one CH4 molecule on free-standing monolayer h-BN with a triangular nine-atom hole (six B and three N) whose 9 rim atoms each carry one H / transition-state theory on RPBE-D3(0) on r2SCAN+rVV10 geometries (remark: not checked against measurements; rough, by a factor of ten or more; no tunnelling) / log₁₀ of the per-pore translocation rate in s⁻¹ from gas at 25 °C and 1 bar: 5.5 / log₁₀ of the per-pore translocation rate in s⁻¹ from gas at 400 °C and 1 bar: 6.3